orthorhombic Hf₂B₃ (Cmcm, no. 63), Ga incorporated on the B sublattice (site 3 of 3), 1/30 substitution by PBEsol → substitution energy 1.96 eV